CoNi2Cu3 [Pmmm, orthorhombic] was studied in DFT (PBE), where its longest center-to-vertex distance in the Cu coordination polyhedron equals 2.606 Å.